First-principles data

With r²SCAN, we obtain for tetragonal Nb2Co5ZnB2 (P4/mbm, #127) a mean atomic volume of 11 Å³ per atom. With r2SCAN+rVV10, we obtain for monoclinic CsYVS4 (P21/m, #11) a mean atomic volume of 27 Å³ per atom. With r²SCAN, we obtain for tetragonal Pd9Ga2Sn (P4/mmm, #123) a mean atomic volume of 15 Å³ per atom. With r²SCAN, we obtain for Co4Ge5 (P21/m) a mean atomic volume of 13 Å³ per atom. With r²SCAN, we obtain for tetragonal LaMgAgSn2 (I-4m2, #119) a mean atomic volume of 26 Å³ per atom. With r2SCAN+rVV10, we obtain for tetragonal Fr3RbSe2 (P-4m2, #115) a mean atomic volume of 49 Å³ per atom. Calculations on Mg4In7Sn (P-1) with r²SCAN yield a mean atomic volume of 24 Å³ per atom. With r²SCAN, we obtain for tetragonal LaW2Ge2C (P4/mmm, #123) a mean atomic volume of 17 Å³ per atom. Calculations on triclinic C18H15NO2 (P-1, #2) with r2SCAN+rVV10 yield a mean atomic volume of 9 Å³ per atom. Calculations on orthorhombic C7H10N2O (Pca21, #29) with r2SCAN+rVV10 yield a mean atomic volume of 8 Å³ per atom. With r²SCAN, we obtain for rhombohedral Cs2LaNp3O12 (R-3m, #166) a mean atomic volume of 19 Å³ per atom. With r2SCAN+rVV10, we obtain for monoclinic K3CeAc2Se6 (C2/m, #12) a mean atomic volume of 33 Å³ per atom.